Computed values

Crystal	Symmetry	Theory	Result	experiment
Ge2Se3	R-3m	r2SCAN+rVV10	magnetic moment per atom 0.00 Bohr magnetons per atom	-
Ti3V5Co8Cu3Si8	Pmm2	r²SCAN	theoretical density 6.27 g cm⁻³; energy relative to competing phases 93 meV/atom; E_coh per atom 5.07 eV/atom	-
SmRh2Ge2	I4/mmm	r²SCAN	bulk modulus K 141 GPa	-
LiTaW3S8	P6_3/mmc	r²SCAN	mean atomic volume 18.4 Å3/atom	-
monoclinic LaTaO4	P2_1/c	r²SCAN	formation energy of a surface O vacancy 6.22 eV	-
Hf2CS2	P-3m1	r²SCAN	magnetic moment per atom 0.00 Bohr magnetons per atom	-
LuHf2ZrC2N2	Pmma	r²SCAN	mean atomic volume 12.6 Å3/atom	-
YMoB4	Pbam	HSE	theoretical minimum direct band gap 0.64 eV; theoretical Eg (with SOC) 0.52 eV	band gap 0.28 eV (resistivity vs temperature)